Simulation summary

When H_O-doped MgZnO$_{2}$ (Pmc2_1, 1.56% of O sites, 6.6×10^20 cm^-3) (ordered alloy, periodic array of neutral dopants, site beside 2 Mg and 2 Zn, at the undoped r2SCAN lattice, site symmetry m, no spin-orbit coupling) is calculated with r²SCAN (remark: not checked against measurements; another form is close in energy, and other methods may prefer it), the E$_{F}$ − E$_{C}$ (undoped host with the same number of electrons in jellium) is 0.754 eV. We ran B3LYP-D4/C-PCM on the third TS in the Si-O bond-breaking reaction between OH⁻(aq) and the SiO$_{2}$ model cluster Si(OH)$_{2}$F-OSiH$_{3}$ (6 further explicit waters, etchant at 1 mol/L, associative path; at this point: 2 H transfers) and found that its r(Si–O_leaving) is 1.662 Å and its imaginary-mode frequency ν$_{i}$ (magnitude) is 941 1/cm. When the Ir$_{Y}$ defect in YAG (Y$_{3}$Al$_{5}$O$_{12}$) (in the growth that favours it most, with chemical potentials relative to the elements of 0 eV for Ir and -7.94 eV for Y) is calculated with r2SCAN with HSE06 band edges (remark: the defect may not keep this charge in a larger cell; an unsure finite-size correction; not checked against measurements), the charge-state +4 formation energy (E$_{F}$ at the VB maximum) is -1.32 eV. When the Ge$_{Zr}$–Ge$_{Zr}$ complex in monoclinic ZrO$_{2}$ (space group P2$_{1}$/c) (in its lowest form at each charge) is calculated with HSE (remark: its two charges lie on unlike sites or axes; not checked against measurements), the (+/0) CTL above the VBM is 0.79 eV, the dε(+1/0)/dP, referenced to the VBM is 0 meV/GPa and the ∂(E$_{CBM}$ − ε(+1/0))/∂P is -4 meV/GPa. We ran r2SCAN+rVV10 on Fe_3 cluster adsorbed on Pt(111) (lowest flat-lying form) (remark: includes a change of the slab's own moment) and found that its d$_{min}$(Fe-Fe) in the cluster is 2.58 Å, its distance to the nearest surface Pt atom is 2.48 Å, its cluster charge by Bader (QTAIM) partitioning is 1.76 e, its sum of the Hirshfeld spin moments of the cluster atoms is 10.8 μB and its adhesion energy relative to the free cluster frozen in its supported geometry (positive = bound) is 10.16 eV. We ran LAK on r2SCAN geometries on an O atom (bonded to 2 In and 1 Zn at 1.92 to 2.09 Å) in amorphous In-Zn-O with In:Zn = 2:1 (defect-free, quenched sample 4) (remark: such values missed their lab check; a learned potential made the glass) and found that its C_Q(¹⁷O) is 4.95 MHz. We ran rev-vdW-DF2 on r2SCAN+rVV10 geometries on one Ne atom in amorphous Ga2O3 (at one cell's bottleneck, in a ring of 5 Ga and 5 O atoms, centred 1.52 Å from the nearest atom of the undisturbed glass, closest contact Ne to O 2.22 Å) (remark: not checked against measurements; a learned potential made the glass; bonds of the glass change) and found that its E$_{TS}$ − E$_{gas}$ for permeation (TS: highest point of the easiest path through the glass, gas: free-gas reference state) is 2.69 eV and its migration barrier from the lowest-energy site to the highest saddle point on the most favorable path through the glass is 2.66 eV. We ran HSE06//r2SCAN+rVV10 on α-quartz SiO2(0001) with 9.7 F per nm², after replacing 4.2 O per nm² by 2 F each (1.44 nm² cell) and found that its VBM of the upper half of the slab vs. vacuum is -10.58 eV and its LUMO level of the upper half of the slab relative to vacuum is -1.87 eV. When Ni_i in amorphous GeS$_{2}$ (charge +2, mean over cells' lowest sites) is calculated with r²SCAN (remark: a learned potential made the glass; the guest binds to a flaw of the glass in some cells), the net Bader charge of Ni is 0.42 e and the total magnetization is 0.0 μB. When aqueous-phase scission of the titanium–oxygen bond in Ti(OH)F$_{2}$-OTi(OH)$_{3}$ (a molecular model for TiO$_{2}$) by HF (3 further explicit waters, etchant at 1 mol/L, a path on which the metal first binds the new group) is calculated with ωB97M-V/C-PCM//B3LYP-D4 (remark: this method missed its lab check; the change with temperature is unreliable; rough, as its top isn't a saddle; the metal has fewer neighbors than in many solids, so may react far more easily than its film; the metal may hold too few waters; ωB97M-V's barriers on metals are below measured ones; forms with a further bridge, which can be much lower, were left out), the log10 of the reaction rate per bond in 1/s from the Eyring equation at 80 °C with 1 M etchant is 0.7. When interstitial copper at the 30° Shockley partial with an aluminum core in AlAs (space group F$\bar{4}$3m) (Burgers vector 1/6⟨112⟩, line along ⟨110⟩, glide plane (111), core structure: glide set, with its core atoms paired along the line, one defect per 16.1 Å of line) is calculated with r²SCAN (remark: this method missed its lab check in Si; includes the potential of a charged line, which depends on the cell), the dislocation binding energy of the defect with charge +1, positive if attractive is 0.50 eV. We ran transition-state theory with Eckart tunneling on PW6B95-D3(BJ)//ωB97X-D3(BJ) on the gas-phase abstraction by NH$_{2}$ from Cu(iPr-amd), giving Cu(CH$_{3}$CH(CH$_{3}$)NC(CH$_{3}$)NC(CH$_{3}$)CH$_{3}$) and NH$_{3}$ (iPr-amd: N,N'-diisopropylacetamidinate) (remark: not checked against measurements; in ωB97M-V at 300 °C it's limited by collisions, so only an upper bound; overstated, as the saddle lies below the reactants) and found that its log10 of the high-pressure-limit rate constant (cm³ molecule⁻¹ s⁻¹) at 100 °C is -9.2, its log10 of the high-pressure-limit rate constant (cm³ molecule⁻¹ s⁻¹) at 200 °C is -9.2, its log10 of the high-pressure-limit rate constant (cm³ molecule⁻¹ s⁻¹) at 300 °C is -9.1 and its log10 of the high-pressure-limit rate constant (cm³ molecule⁻¹ s⁻¹) at 400 °C is -9.1. We ran r²SCAN on Ni transport along the (10$\bar{1}$2)/[1$\bar{2}$10] symmetric tilt grain boundary in hexagonal close-packed Ru (remark: this method missed its lab check) and found that its Arrhenius activation energy for diffusion along [1$\bar{2}$10], including any point-defect formation term is 3.91 eV and its Arrhenius activation energy for diffusion along [10$\bar{1}$$\bar{1}$], including any point-defect formation term is 4.07 eV. We ran r²SCAN on an ordered alloy with Pd substituting for 1 of 16 Cu atoms in Cu (space group Fm$\bar{3}$m) (neutral Cu15Pd cell of symmetry Im-3m, in tension along [110], other stresses relaxed) and found that its lateral strain in the [001] direction at 10% elongation is -9.9 %. When gaseous Pt(OH)2F4 is calculated with ωB97M-V//ωB97X-D3(BJ), the ground-state spin multiplicity is 3. When an O atom (bonded to 1 H at 0.97 Å and 2 Ga at 1.91 to 1.98 Å; bonded to the added H; 3.5 Å into the amorphous InGa3Zn2O8 from the interface) at an O vacancy with added 2 H (charge +2; 5.9 Å into the amorphous InGa3Zn2O8 from the interface) in a stack of amorphous HfO2 on amorphous InGa3Zn2O8 is calculated with HSE06 ΔSCF (remark: atoms' shifts narrowly missed their lab check; one small model of the interface; includes a wider rearrangement of the stack; atoms move off their sites; the passivant doesn't stay bonded at the defect), the O 1s binding energy shift relative to the average inside the defect-free amorphous InGa$_{3}$Zn$_{2}$O$_{8}$ is 1.57 eV. When one Nb atom in Rh(111) (substitutional site, top surface layer) is calculated with RPBE on rescaled rev-vdW-DF2 geometries (remark: the same calculation in rev-vdW-DF2 missed its lab check on pure metals), the substitutional energy of Nb at the Rh site (μ_Nb and μ_Rh from the pure solids) is -1.55 eV and the segregation energy relative to the equivalent site 4.3 Å below the surface (negative if this site is favored) is 0.30 eV. When a surface W atom (bonded to 10 W, and to Cl of the adsorbate; level with the adsorbate-free surface's top heavy atom; one of 2 alike) beside reacted SiCl2 (split into ClSi (on W) and Cl (on W)) on bare W(110) slab (coverage 0.88 per nm²) is calculated with r2SCAN ΔSCF on r2SCAN+rVV10 geometries (remark: its lab check passed, but had no case like this; other products may be lower), the BE(W 4f7/2) relative to the Fermi edge with single-line experimental calibration is 31.21 eV, the tungsten 4f7/2 core-electron binding energy shift (ΔCEBE) from the same level in the substrate is -0.18 eV, the W 4f7/2 core-level shift excluding final-state screening, relative to the same line of the substrate is -0.03 eV and the W 4f7/2 XPS shift due to final-state effects, measured from the substrate's own peak is -0.15 eV. When the gas-phase reaction BBr3(py) → BBr3 + pyridine (py: pyridine) is calculated with ωB97M-V//PBE0-D3(BJ) (remark: this method missed its lab check), the Gibbs energy change on reaction at 700 K and 1 bar is -4 kJ mol⁻¹. We ran GGA-PBEsol on a cluster of 4 Zn atoms on the clean β-Mo$_{2}$N(001) surface (lowest flat-lying form) and found that its d$_{min}$(Zn-Zn) in the cluster is 2.83 Å, its distance to the nearest surface N atom is 2.09 Å, its cluster charge by Bader (QTAIM) partitioning is -0.26 e, its sum of the Hirshfeld spin moments of the cluster atoms is 0.0 μB and its adhesion energy relative to the free cluster frozen in its supported geometry (positive = bound) is 6.74 eV. When the Ir$_{Al}$ defect in ScAl$_{7}$N$_{8}$ (space group Cm) (an ordered alloy, on the 2a site with 4 N neighbours at a mean 1.91 Å) is calculated with r²SCAN (remark: this charge state isn't settled), the shortest Ir–N bond length, q = 0 is 2.03 Å, the magnitude of the Ir displacement from its lattice site for defect charge 0 is 0.42 Å, the shortest Ir–N bond length, q = -1 is 2.11 Å and the magnitude of the Ir displacement from its lattice site for defect charge -1 is 0.41 Å. We ran r2SCAN+rVV10 on tetragonal (P42/nmc) Hf0.5Zr0.5O2 with Y on 12.5% of the cation sites and F on 6.25% of the anion sites (stress-free, one quasi-random Hf14Zr14Y4O60F4 cell) and found that its ECN of O is 3.4, its average bond length l$_{av}$ of O is 2.158 Å, its ECN of F is 2.3 and its average bond length l$_{av}$ of F is 2.144 Å. We ran LAK on r2SCAN geometries on cubic ZnS (F-43m) doped with Br on 6.25% of the S sites (1.6×10²¹ cm⁻³) (periodic array of neutral dopants, at the undoped r2SCAN lattice, no spin-orbit coupling) (remark: not checked against measurements) and found that its rigid-band E$_{F}$ − E$_{CBM}$ of the pure host at equal electron concentration is 1.079 eV and its DOS at the Fermi level in the rigid-band approximation (undoped host, same electron density) is 8.2e+21 per eV per cm³. When Co substituting for Ru at the coincidence interface of RuAl(110) with N-terminated TiN(111) (one solute atom per 1.64 nm², matched at 13:21 surface cells, rotated by 11.3°, TiN strained by 1.7% and -1.2%) is calculated with r²SCAN (remark: not checked against measurements; an idealized interface, with no sites tried inside the TiN; may not be fully relaxed; the host has moments that may be an artifact), the fracture-surface segregation energy of a substitutional solute relative to bulk RuAl, solute on the RuAl side (negative if bound) is -0.22 eV.